DFT results

crystal  case  functional  remark  initial-state chemical shift of the O 1s binding energy from its mean in the defect-free film [eV]  O 1s BE shift (initial state only, same atom, defective minus pristine) [eV]
a-InGaZnO4 (low density, 5.24 g/cc)  O atom (bonded to 3 In and 1 Zn; to 3 In without the defect; 3.29 Å from the defect) at an O vacancy holding one H (charge -1; as H on metal; the missing O was bonded to 1 In, 1 Ga and 1 Zn; nearest metals Zn at 1.5 Å, Ga at 1.9 Å, In at 2.2 Å, Zn at 2.7 Å and In at 3.1 Å)  r²SCAN  not checked against measurements; a learned potential made the glass; metals trap two of the electrons, and in HSE06 such forms are almost never as stable as charge +1; without the cell's charged background, about 0.2 eV higher per unit of positive charge; with the core hole its sign may differ  0.17  0.36
amorphous In-Ga-Zn oxide (In:Ga:Zn = 3:1:2)  O atom (bonded to 1 In and 2 Zn; 1.86 Å from the defect) at interstitial H (charge -1; as a hydroxyl; nearest metals Zn at 2.4 Å, Zn at 2.4 Å, Zn at 2.6 Å, In at 2.6 Å and In at 2.7 Å)  r²SCAN  not checked against measurements; a learned potential made the glass; it may ionize in a larger cell; metals trap two of the electrons, and in HSE06 such forms are almost never as stable as charge +1; without the cell's charged background, about 0.2 eV higher per unit of positive charge; with the core hole its sign may differ  -0.29  0.05
indium zinc oxide (amorphous, 5 In per 1 Zn)  O atom (bonded to 3 In; 2.24 Å from the defect) at an O vacancy holding two H (charge +2; as one H on metal and a hydroxyl; the missing O was bonded to 4 In and 1 Zn; nearest metals Zn at 2.0 Å, In at 2.3 Å, In at 2.6 Å, In at 2.7 Å and In at 2.8 Å)  r²SCAN  not checked against measurements; a learned potential made the glass; without the cell's charged background, about 0.2 eV higher per unit of positive charge; with the core hole its sign may differ  -0.34  -0.02
a-InGaZnO (In:Ga:Zn = 10:1:1)  O atom (bonded to 4 In; to 3 In without the defect; 2.90 Å from the defect) at interstitial H (charge +1; as a hydroxyl; nearest metals In at 2.5 Å, In at 2.6 Å, In at 2.8 Å, In at 2.9 Å and In at 2.9 Å)  r²SCAN  not checked against measurements; a learned potential made the glass; the structure isn't a minimum in HSE06; includes a lasting rearrangement of the glass; without the cell's charged background, about 0.2 eV higher per unit of positive charge; with the core hole its sign may differ  0.19  0.27
amorphous In-Ga-Zn oxide (In:Ga:Zn = 3:2:1)  O atom (bonded to 3 In and 1 Zn; 3.00 Å from the defect) at an O vacancy holding one H (charge +1; as H on metal; the missing O was bonded to 2 In and 2 Ga; nearest metals In at 2.0 Å, Ga at 2.3 Å, In at 2.3 Å, Ga at 2.4 Å and In at 2.9 Å)  r²SCAN  not checked against measurements; a learned potential made the glass; without the cell's charged background, about 0.2 eV higher per unit of positive charge; with the core hole its sign may differ  0.16  0.01
indium gallium oxide (amorphous, 3 In per 1 Ga)  O atom (bonded to 2 In and 1 Ga; to 3 In and 1 Ga without the defect; 2.92 Å from the defect) at interstitial H (charge +1; as a hydroxyl; nearest metals In at 2.4 Å, Ga at 2.7 Å, In at 2.7 Å, In at 2.8 Å and In at 2.9 Å)  r²SCAN  not checked against measurements; a learned potential made the glass; without the cell's charged background, about 0.2 eV higher per unit of positive charge; with the core hole its sign may differ  0.64  -0.09
indium zinc oxide (amorphous, 1 In per 5 Zn)  O atom (bonded to 1 In and 3 Zn; 3.78 Å from the defect) at an O vacancy holding two H (charge +2; as one H on metal and a hydroxyl; the missing O was bonded to 1 In and 3 Zn; nearest metals Zn at 1.9 Å, Zn at 2.2 Å, In at 2.3 Å, Zn at 2.8 Å and Zn at 3.1 Å)  r²SCAN  not checked against measurements; a learned potential made the glass; without the cell's charged background, about 0.2 eV higher per unit of positive charge; with the core hole its sign may differ  0.44  0.08
a-InGaZnO (In:Ga:Zn = 2:1:1)  O atom (bonded to 3 In and 1 Ga; 2.94 Å from the defect) at an O vacancy (charge 0; the missing O was bonded to 2 In and 1 Ga; nearest metals In at 1.6 Å, In at 1.8 Å, In at 2.7 Å, Ga at 2.8 Å and Ga at 3.4 Å)  r²SCAN  not checked against measurements; a learned potential made the glass; with the core hole its sign may differ  0.19  0.37